{"formula": "pyrochlore Cd2Os2O7", "xc": "GGA-PBEsol", "heat of formation [eV atom⁻¹]": -1.11}
{"formula": "Al2PSb", "sg": "R3m", "xc": "GGA-PBE", "heat of formation [eV atom⁻¹]": -0.31}
{"formula": "L10 NiFe", "sg": "P4/mmm, No. 123", "case": "Cmmm starting structure", "xc": "r²SCAN", "remark": "doubtful: it includes the strain energy of another functional's geometry", "heat of formation [eV atom⁻¹]": -0.10}
{"formula": "ordered In0.4Ga0.6As", "sg": "R3m, No. 160", "xc": "PET-MAD-S 1.6 (machine-learned potential)", "heat of formation [eV atom⁻¹]": -0.39}
{"formula": "HfNbGa4", "sg": "Pmmm, No. 47", "xc": "GGA-PBE", "heat of formation [eV atom⁻¹]": -0.20}
{"formula": "CuGa2SiN4", "sg": "P-6m2, No. 187", "xc": "MACE-MPA-0 (machine-learned potential)", "heat of formation [eV atom⁻¹]": -0.22}
{"formula": "AlCu", "sg": "P-6m2, No. 187", "xc": "r²SCAN", "heat of formation [eV atom⁻¹]": -0.14, "experiment": "AlCu (C2/m): formation enthalpy = -9.8 kcal/mol (298 K)"}
{"formula": "GeBi2S2Te2", "sg": "Cm, No. 8", "xc": "r²SCAN", "heat of formation [eV atom⁻¹]": -0.15}
{"formula": "Nb2O5", "sg": "I4/mmm", "xc": "GGA-PBE", "heat of formation [eV atom⁻¹]": -2.59, "experiment": "Nb2O5 (phase not stated): formation enthalpy = -1940 kJ/mol (298 K)"}
{"formula": "pyrochlore Y2Ge2O7", "xc": "GGA-PBE", "heat of formation [eV atom⁻¹]": -2.62}
{"formula": "GaTe", "sg": "F-43m, No. 216", "xc": "LDA", "remark": "doubtful: it includes the strain energy of another functional's geometry", "heat of formation [eV atom⁻¹]": 0.05, "experiment": "GaTe (C2/m): formation enthalpy = -78.8 kJ/mol (298 K, calorimetry)"}
{"formula": "Pb2OF5", "sg": "C2/m, No. 12", "xc": "GGA-PBE", "remark": "doubtful: it includes the strain energy of another functional's geometry", "heat of formation [eV atom⁻¹]": -1.83}
{"formula": "InNbO4", "sg": "P-4m2, No. 115", "xc": "MS2", "remark": "doubtful: it includes the strain energy of another functional's geometry", "heat of formation [eV atom⁻¹]": -2.20}
{"formula": "BiIn3SeTe5", "sg": "Cm, No. 8", "xc": "LDA", "remark": "doubtful: it includes the strain energy of another functional's geometry", "heat of formation [eV atom⁻¹]": -0.23}
{"formula": "ordered WSe0.25Te1.75", "sg": "Pm, No. 6", "xc": "PBE+D3(BJ)", "heat of formation [eV atom⁻¹]": -0.11}
{"formula": "Suzuki-type Li6FeCl8", "xc": "GGA-PBE", "heat of formation [eV atom⁻¹]": -1.61}
{"formula": "MgZnTe2", "sg": "Pmn21", "xc": "PET-OMat-S+D3(BJ) (machine-learned potential)", "heat of formation [eV atom⁻¹]": -0.58}
{"formula": "TiPtS4", "sg": "P-3m1, No. 164", "xc": "rev-vdW-DF2", "heat of formation [eV atom⁻¹]": -0.96}
{"formula": "KRbInAgCl6", "sg": "F-43m", "xc": "r²SCAN", "heat of formation [eV atom⁻¹]": -1.60}
{"formula": "Ce4AuCdCu2", "sg": "Pmmm, No. 47", "xc": "PET-OMat-S (machine-learned potential)", "heat of formation [eV atom⁻¹]": -0.22}
{"formula": "ordered In0.125Ga0.875Se", "sg": "P3m1, No. 156", "xc": "PBE+D3", "remark": "doubtful: it includes the strain energy of another functional's geometry", "heat of formation [eV atom⁻¹]": -0.59}
{"formula": "Ag4MgGe", "sg": "P-6m2, No. 187", "xc": "PW91", "heat of formation [eV atom⁻¹]": -0.03}
{"formula": "Mg10TlPb", "sg": "C2, No. 5", "xc": "LDA", "remark": "doubtful: it includes the strain energy of another functional's geometry", "heat of formation [eV atom⁻¹]": -0.04}
{"formula": "zinc-blende GaP", "xc": "LDA", "heat of formation [eV atom⁻¹]": -0.42, "experiment": "formation enthalpy = -102.5 kJ/mol (zincblende, 300 K)"}